Calculated properties

Be₂CaAs₂ (P3̄m1, #164); r²SCAN; density 3.92 g/cm3; decomposition energy (negative if stable) -112 meV atom⁻¹; atomisation energy per atom 3.84 eV per atom
rutile VO₂ (P4₂/mnm, #136); r²SCAN+U; density 4.67 g/cm3 [measured: density 4.65 g/cm³ (tetragonal, theoretical density)]
GaLiSe₂ (Pna2₁, #33); GGA-PBE; density 4.04 g/cm3; decomposition energy (negative if stable) -72 meV atom⁻¹; atomisation energy per atom 3.28 eV per atom [measured: density 4.24 g/cm³ (single crystal, calculated from X-ray cell)]
Re₂Tm₅O₁₂ (C2/m, #12); GGA-PBE; density 9.61 g/cm3; decomposition energy (negative if stable) -25 meV atom⁻¹
Fe₃Na₇O₁₀ (C2/m, #12); r²SCAN+U; density 3.71 g/cm3
Re₂Ti₂SrBa₃O₁₂ (P6₃/mmc, #194); r²SCAN; density 7.38 g/cm3; decomposition energy (negative if stable) 20 meV atom⁻¹; atomisation energy per atom 6.19 eV per atom
Er₃BaO₄N (Cmc2₁, #36); GGA-PBE; density 8.58 g/cm3; decomposition energy (negative if stable) 37 meV atom⁻¹
CoFeLiGe (F4̄3m, #216); GGA-PBE; density 6.81 g/cm3; decomposition energy (negative if stable) 49 meV atom⁻¹; atomisation energy per atom 3.99 eV per atom; Fermi-level density of states 0.35 per eV per atom
CdTl₄Te₃ (I4/mcm, #140); r²SCAN; density 8.66 g/cm3; atomisation energy per atom 2.37 eV per atom; Fermi-level density of states 0.046 per eV per atom
Hg₂CuCsSe₃ (Ama2, #40); r²SCAN+rVV10; density 6.98 g/cm3; decomposition energy (negative if stable) 29 meV atom⁻¹; atomisation energy per atom 2.60 eV per atom; Fermi-level density of states 0.02 per eV per atom
Fe₂GeSe₅ (C2, #5); BEEF-vdW; density 4.52 g/cm3
CaO·H2O (Pmmn); GGA-PBE; density 2.46 g/cm3; decomposition energy (negative if stable) 129 meV atom⁻¹; atomisation energy per atom 4.29 eV per atom [measured: Ca(OH)2 (P-3m1): cohesive energy 2097.9 kJ/mol (298 K, standard enthalpy of atomisation); Ca(OH)2 (portlandite, P-3m1): density 2.23 g/cm³]